Simulation summary

| crystal | system | functional | remark | Ru-C separation at the saddle point for the dissociating bond [angstrom] | transition-state C–H distance for the bond being formed [angstrom] | ν_imag of the transition state (magnitude, slab frozen) [cm⁻¹] | transition-state net Bader charge of the adsorbate [e] | ZPE(TS) − ZPE(reactant state) [eV] |
|---|---|---|---|---|---|---|---|---|
| reaction Ru(C2H5)Cp(CO)2* + H* → RuCp(CO)2* + C2H6* on Ru(0001) precovered with 10.1 H per nm² | A = 1.59 nm² | rev-vdW-DF2 | the barrier may be too high, as the path starts above the reactants' lowest state; the search may have missed a lower arrangement of the layer | 2.30 | 1.61 | 550 | -0.64 | -0.05 |